Calculations on AcRuPN (No. 129) with r²SCAN yield an electric field gradient (EFG) Vzz at phosphorus nuclei of 2.56 ×10²¹ V/m², an EFG asymmetry (P) of 0.00, an electric field gradient (EFG) Vzz at nitrogen nuclei of 1.90 ×10²¹ V/m², an EFG asymmetry (N) of 0.00, a magnitude of e²qQ/h at the N site of 0.938 MHz and a highest pure quadrupole resonance frequency of nitrogen of 0.703 MHz.
With r2SCAN+U, we obtain for Mg₃₀NiNbO₃₂ (No. 123) an electric field gradient (EFG) Vzz at nickel nuclei of 0.54 ×10²¹ V/m², an EFG asymmetry (Ni) of 0.00, a magnitude of e²qQ/h at the Ni site of 2.11 MHz, a highest pure quadrupole resonance frequency of nickel of 1.06 MHz, an electric field gradient (EFG) Vzz at niobium nuclei of -0.118 ×10²¹ V/m² and an EFG asymmetry (Nb) of 0.00.
Calculations on Cu₃Zn(OH)₆Cl₂ (No. 166) with r2SCAN+U yield an electric field gradient (EFG) Vzz at copper nuclei of -15.8 ×10²¹ V/m², an EFG asymmetry (Cu) of 0.10, a magnitude of e²qQ/h at the Cu site of 84.3 MHz, a highest pure quadrupole resonance frequency of copper of 42.2 MHz, an electric field gradient (EFG) Vzz at zinc nuclei of -3.34 ×10²¹ V/m² and an EFG asymmetry (Zn) of 0.05.
Calculations on CaRh2B2 (I4/mmm) with r²SCAN yield an electric field gradient (EFG) Vzz at calcium nuclei of -3.59 ×10²¹ V/m², an EFG asymmetry (Ca) of 0.00, a magnitude of e²qQ/h at the Ca site of 3.54 MHz, a highest pure quadrupole resonance frequency of calcium of 0.758 MHz, an electric field gradient (EFG) Vzz at rhodium nuclei of 9.96 ×10²¹ V/m² and an EFG asymmetry (Rh) of 0.00.
With r2SCAN+rVV10, we obtain for C₁₃H₆Br₂ClN₂O₃Re (No. 2) an electric field gradient (EFG) Vzz at rhenium nuclei of 12.1 ×10²¹ V/m², an EFG asymmetry (Re) of 0.53, a magnitude of e²qQ/h at the Re site of 569 MHz, a highest pure quadrupole resonance frequency of rhenium of 163 MHz, an electric field gradient (EFG) Vzz at chlorine nuclei of 13.1 ×10²¹ V/m² and an EFG asymmetry (Cl) of 0.09.
Calculations on La₃Co₇B₂ (No. 12) with r²SCAN yield an electric field gradient (EFG) Vzz at boron nuclei of -0.34 ×10²¹ V/m², an EFG asymmetry (B) of 0.21, a magnitude of e²qQ/h at the B site of 0.331 MHz and a highest pure quadrupole resonance frequency of boron of 0.167 MHz.
With r²SCAN, we obtain for YbPdIn₄ (No. 63) an electric field gradient (EFG) Vzz at palladium nuclei of 1.76 ×10²¹ V/m², an EFG asymmetry (Pd) of 0.36, a magnitude of e²qQ/h at the Pd site of 28.1 MHz and a highest pure quadrupole resonance frequency of palladium of 8.25 MHz.
With r²SCAN, we obtain for AgBiCr₂O₈ (No. 164) an electric field gradient (EFG) Vzz at chromium nuclei of -0.43 ×10²¹ V/m², an EFG asymmetry (Cr) of 0.00, a magnitude of e²qQ/h at the Cr site of 1.56 MHz and a highest pure quadrupole resonance frequency of chromium of 0.778 MHz.